Calculated properties

crystal, symmetry, case, theory, remark, thermopower at 300 K for a doping level of 1e+18 cm⁻³ [uV/K], thermopower at 300 K for a doping level of 1e+19 cm⁻³ [uV/K], thermopower at 300 K for a doping level of 1e+20 cm⁻³ [uV/K], thermopower at 300 K for a doping level of 1e+21 cm⁻³ [uV/K]
Zn4P6N12S, I-43m, holes, r2SCAN + spin-orbit coupling, -, 747, 549, 351, 156
cubic Au1 Li1 Mg1 Sn1, F-43m, negative charge carriers (e⁻), r2SCAN + spin-orbit coupling, "The undoped crystal's own electrons and holes change the coefficient by 10 μV/K or more up to 10²¹ per cm³ at 300 K, up to 10²¹ at 600 K and up to 10²¹ at 900 K, and the second set's often at heavier doping and lower temperature too. Those values hang on the overlap, and on giving electrons and holes the same relaxation time. r2SCAN can close a real gap. HSE06 gives these bands no gap", 0, 0, 0, -1